Computed values

* Ni2(SeO3)F2 [Pnma]: r2SCAN+U mean Bader charge (Ni) 1.45 e, mean Bader charge (Se) 2.12 e, mean Bader charge (O) -1.16 e, mean Bader charge (F) -0.77 e
* BaCrAsO6 [P312]: r2SCAN+U shear modulus 45.4 GPa, Young's modulus 120 GPa, Poisson ratio 0.32, density 4.89 g/cm³, hydrostatic bulk modulus 100 GPa, universal anisotropy index 2.0
* Rb2AlBr5 [I4mm]: r2SCAN+rVV10 volume 35.0 Å³ per atom
* HfNiAuAl [P-3m1]: r2SCAN interband ε2 (3 eV) 17, interband ε2 (5 eV) 9.1
* La2Au2SnGe [P3m1]: r2SCAN resistivity times mean free path along worst axis 278 ×10⁻¹⁶ Ω m²
* LiNiInF6 [P42nm]: r2SCAN+U energy of formation -2.74 eV per atom
* Ni2SnSb [Pmmn]: r2SCAN elastic constant (C11) 193 GPa, elastic constant (C12) 90.8 GPa, elastic constant (C13) 102 GPa, elastic constant (C22) 202 GPa, elastic constant (C23) 89.1 GPa, elastic constant (C33) 193 GPa
* FrBi(SeO4)2 [R-3]: r2SCAN mean Bader basin volume (Fr) 42.1 Å³, mean Bader basin volume (Bi) 17.9 Å³, mean Bader basin volume (Se) 8.7 Å³, mean Bader basin volume (O) 18.1 Å³